a mean-field microkinetic model on RPBE//rev-vdW-DF2 (worse than guessing on published processes) predicts that the thermal ALD process for NiSi with Ni(PF3)4 as the first precursor and SiH2I2 as the second reactant on Ni- and Si-co-terminated NiSi(111) (doses: 10 Pa for 2 s then 100 Pa for 10 s, with 5 s purges) (remark: this model missed its lab check; no growth of NiSi; that may be false, as this functional puts deposition too far uphill) has a net number of Ni atoms deposited per unit area per cycle at 200 °C of 0.00 atoms/nm² and a net number of Si atoms deposited per unit area per cycle at 200 °C of 0.00 atoms/nm². a mean-field microkinetic model on r²SCAN+rVV10//rev-vdW-DF2 (worse than guessing on published processes) gives thermal ALD of NiSi2 on Si-terminated NiSi2(111) from Ni(iPr-dad)2, then Si3H8 (doses: 10 Pa for 2 s then 100 Pa for 10 s, with 5 s purges, iPr-dad: 1,4-diisopropyl-1,4-diazabutadiene) (remark: this model missed its lab check; growth from the precursor alone may be false; the model has no sink for the precursor's carbon, so any that stays limits growth; self-limited growth, with solid C favoured) a net number of Ni atoms deposited per unit area per cycle at 400 °C of 0.18 atoms/nm² and a net number of Si atoms deposited per unit area per cycle at 400 °C of 0.35 atoms/nm².